Formula, System, Functional, Remark, Passivation reaction energy (negative if exothermic) exchanging atoms with hcp Mg and α-Ga (Fermi level at mid-gap of GaN) [eV]
Mg-for-Ga substitution at a Ga dangling bond with three N back-bonds near the interface of SiO2 on polar GaN surfaces, "0.6 Å into the GaN from interface 1, the Ga face, (0001), of GaN against SiO2", r²SCAN, one site in one model; not checked against measurements, -0.84